amorphous SiO2 with 4.1 OH per nm², reaction O-[C5H15N2Si]* + MoCl5 → O-MoCl4* + [C5H15N2Si]Cl at a full inhibitor layer of tris(dimethylamino)(methyl)silane (bound by SiMe(NMe2)3 + H* → SiC5H15N2* + C2H7N; 1.4 per nm²), 1.45 nm² cell; HSE06-D3(BJ)//r2SCAN+rVV10 (remark: not checked against measurements; its electronic state is in doubt; one patch of a glass that a learned potential made; the slab has a lower form); transition-state energy (relative to the separated reactants) 1.22 eV
bare C54-phase TiSi2(001), reaction Ru(tmm)(CO)3 → Ru(tmm)(CO)2* + CO* (Ru(tmm)(CO)3 = tricarbonyl(trimethylenemethane)ruthenium) at a full inhibitor layer of butanethiol (bound by BuSH → C4H9S* + H*; 5.1 per nm²), 1.57 nm² supercell; optB88-vdW//r2SCAN+rVV10 (remark: not checked against measurements; a surface atom is drawn up, over an unknown barrier; from a constrained structure, not a true saddle; other bonds change too; the slab has a lower form); transition-state energy (relative to the separated reactants) 3.16 eV; activation barrier (from the adsorbed state) 3.72 eV; shift of the transition-state energy by the inhibitor (inhibited less uninhibited surface, each at its best site) 5.35 eV
a-HfO2 (6.7 OH/nm²), reaction O-H* + HfCl4 → O-HfCl3* + HCl at a full inhibitor layer of butylphosphonic acid (bound by BuPO3H2 + OH* → PC4H10O3* + H2O; 3.3 per nm²), less one molecule per cell,, 1.19 nm² supercell; r2SCAN+rVV10 (remark: not checked against measurements; an unconfirmed saddle; one patch of a glass that a learned potential made); transition-state energy (relative to the separated reactants) -1.60 eV; activation barrier (from the adsorbed state) 0.24 eV; shift of the transition-state energy by the inhibitor (inhibited less uninhibited surface, each at its best site) 0.04 eV
amorphous Si3N4 with surface densities of 4.3 NH2 and 4.3 NH per nm², reaction MoO2Br2 → MoO2Br2* (in which the surface's Si-N bond parts) at a full inhibitor layer of acetylacetone (enol) (bound by Hacac + NH2* → C5H7O2* + NH3; 3.4 per nm²), less one molecule per cell,, 1.16 nm² supercell; r2SCAN+rVV10 (remark: not checked against measurements; an unconfirmed saddle; its edge-sharing tetrahedra may be unusually reactive; one patch of a glass that a learned potential made; the slab has a lower form); transition-state energy (relative to the separated reactants) 1.03 eV; activation barrier (from the adsorbed state) 2.04 eV; shift of the transition-state energy by the inhibitor (inhibited less uninhibited surface, each at its best site) 1.30 eV